Computed values

formula  space group  case  method  remark  result
Ca2RuAgO6  R3  neutral Ru vacancy defect, 40 atoms/cell  vdW-DF-cx  -  total magnetic moment per cell 1.926 μB; largest atomic spin magnetic moment 0.361 μB
SrZnSi(11-20) surface  P6_3/mmc  t_film = 8.5 Å  DFT-HSE06  -  conduction band minimum below the vacuum level 2.87 eV
ordered ZnS0.125Se0.875  R3m  -  DFT-HSE06  -  cell length a 4.008 Å; cell length c 78.50 Å
Nb2AsP  C2  Hf substituting for Nb (site 5 of 5), 1 in 16  DFT-HSE06  doubtful: it includes the strain energy of another functional's geometry  energy of substitution -0.17 eV
Ni5AsTe2  -  Bi substituting for As in a sheet, 1 in 4  DFT-HSE06  doubtful: it includes the strain energy of another functional's geometry  energy of substitution 0.19 eV
ordered Sn0.1875Si0.3125Ge0.5  I-4  Si-site Ga (site 2 of 3), 1/10 substitution  DFT-r2SCAN  -  energy of substitution 0.03 eV
ZrTi6N7  I4/mmm  Cl substituting for N (site 1 of 4), 7.14% Cl  PBEsol+DMFT  -  largest long-lived d-shell local moment in the paramagnetic state 0.135 μB; max. d-shell μ_inst 1.552 μB
Hf2N  Pnnm  neutral N vacancy, 24-atom cell, N-rich  DFT-r2SCAN  doubtful  formation energy 4.01 eV